{"compound": "Pt4PbSb7", "space_group": "R3", "method": "r²SCAN", "average volume per atom [Å³ per atom]": 23.3}